First-principles data

Crystal & Theory & Minimum bond length from adsorbed-species carbon to surface iridium [angstrom] & Minimum bond length from adsorbed-species oxygen to surface iridium [angstrom] & Intra-adsorbate C–C bond length [angstrom] & C–O bond length in the adsorbate [angstrom] \\
\hline
CH2CH(CH2)OH adsorbed on the Ir (111) facet & rev-vdW-DF2 & 2.12 & 2.20 & 1.51 & 1.49 \\